Computed values

gaseous FeC8H28N2Si4 in the saturated vapor over solid Fe2(C4H14NSi2)4 (C4H14NSi2 has SMILES C[SiH](C)[N-][SiH](C)C), molecular crystal, space group P-1, 1 formula unit per primitive cell by r2SCAN-D4//rev-vdW-DF2 (remark: the same calculation in rev-vdW-DF2 missed its lab check on differences between like compounds; melting and decomposition are ignored; this method overstates metal-organics' vapor pressures, on average over tenfold; the crystal's bond lengths may be wrong, to judge by measurements) => mole fraction (at the temperature where the vapor pressure is 1 Torr) 0.057